DFT results

Crystal; Space group; Case; Theory; Result
Rb2Au12Sn7; P-6; slab: large; DFT-r2SCAN; "ΔE_COOH* (r2SCAN) -1.13 eV; COOH adsorption energy minus HCOO adsorption energy with the r2SCAN meta-GGA functional 0.977 eV"
CdV2O4; Fd-3m; (311) surface; DFT-r2SCAN; "ΔE_COOH* (r2SCAN) -2.51 eV; ΔE_HCOO* (r2SCAN) -3.77 eV; COOH adsorption energy minus HCOO adsorption energy with the r2SCAN meta-GGA functional 1.256 eV"